First-principles data

Compound	Space group	System	Method	Remark	Result
intermetallic La<sub>2</sub>CdCu	Amm2	-	GGA-PBEsol	-	volume per atom 26.2 A^3/atom
LiHfPtGa	F-43m	-	HSE	-	computed energy gap 1.82 eV
platinum zinc boride (Pt2ZnB)	Imma, orthorhombic	-	r2SCAN+SOC	-	electronic density of states near the Fermi level (within about 0.4 eV) 0.248 states/eV per atom
BaCuGa2	R-3m	-	GGA-PBEsol	-	volume per atom 23.0 A^3/atom
TaNb2	Fd-3m	-	GGA-PBEsol	-	highest Γ-point phonon frequency of the simulation cell 360.9 cm⁻¹; Poisson's ratio (Voigt–Reuss–Hill average) 0.353; longitudinal sound velocity v<sub>l</sub> (polycrystalline) 4.979 km s⁻¹; aggregate shear-wave velocity V<sub>S</sub> 2.372 km s⁻¹; Debye characteristic temperature from elastic data 302.5 K
intermetallic MnAu<sub>5</sub>	Cmmm	-	WC	-	magnetization M 0.73 μB per atom
intermetallic ScAgAl	P-6m2	-	HSE	-	computed energy gap 0.00 eV
intermetallic NbTa<sub>2</sub>Mo<sub>5</sub>	I4/mmm	-	r²SCAN	-	electronic density of states near the Fermi level (within about 0.2 eV) 0.473 states/eV per atom
Ca4Te3O	Pm-3m	-	HSE	-	computed energy gap 2.39 eV
magnesium zinc mercury oxide (MgZn<sub>4</sub>HgO<sub>6</sub>)	C2	-	GGA-PBEsol	-	volume per atom 10.5 A^3/atom
cesium neodymium sulfide (CsNdS<sub>2</sub>)	P6<sub>3</sub>/mmc	P = 1 GPa	GGA-PBEsol	-	magnetization M 0.75 μB per atom
intermetallic Re<sub>7</sub>Os	P-6m2	-	WC	doubtful: it includes the strain energy of another functional's geometry	ΔH<sub>f</sub> -0.03 eV per atom
LiSe<sub>5</sub>S<sub>3</sub>	P1	-	DFT-LDA	-	electronic density of states near the Fermi level (within about 0.4 eV) 0.255 states/eV per atom; ΔH<sub>mix</sub> relative to LiSe<sub>8</sub> (C2/m) and LiS<sub>8</sub> (C2/m) 24.51 meV/atom
intermetallic RhNiMg<sub>2</sub>	P4/mmm	-	HSE	-	electronic density of states near the Fermi level (within about 0.4 eV) 0.283 states/eV per atom
intermetallic TiAgIn	P6<sub>3</sub>/mmc	-	r²SCAN	doubtful: a missing or small moment may come from starting with too little spin, or none	electrical resistivity at 300 K 42.2 μΩ·cm
NbW2Mo9	Immm	-0.75% biaxial strain in the (010) plane	HISS	-	electronic density of states near the Fermi level (within about 0.4 eV) 0.384 states/eV per atom; E<sub>strain</sub> 2.912 meV/atom; mean in-plane stress σ<sub>∥</sub> (positive = tensile) -4.007 GPa
Na<sub>2</sub>LaScSeS<sub>3</sub>	Pm	-	GGA-PBEsol	-	total (electronic + ionic) dielectric constant 18.0
mercury hafnium bromide (HgHfBr<sub>6</sub>)	R-3	-	HSE	-	computed min. direct gap 2.542 eV
intermetallic Hf<sub>2</sub>MnIr	Fm-3m	-	r2SCAN-L	-	volume per atom 16.5 A^3/atom
rubidium mercury phosphide (Rb<sub>4</sub>HgP<sub>2</sub>)	R-3m	-	GGA-PBEsol	-	incompressibility 16 GPa
Hf2ZrIr6Pt3	C2/m	-0.75% biaxial strain in the (001) plane	PET-OMat-S (machine-learned potential)	without LO-TO splitting	highest phonon wavenumber at q = 0 (without LO–TO splitting) 213 cm⁻¹
calcium zinc oxide (CaZn<sub>5</sub>O<sub>6</sub>)	C222	-	GGA-PBEsol	-	ΔH<sub>f</sub> -1.68 eV per atom
chromium nitride (Cr<sub>4</sub>N)	Cmmm	P = 2.5 GPa	HSE	-	electronic density of states near the Fermi level (within about 0.2 eV) 0.757 states/eV per atom
intermetallic RuNi<sub>2</sub>AgAl<sub>4</sub>	P4/mmm	-	rev-vdW-DF2	-	ΔH<sub>f</sub> -0.47 eV per atom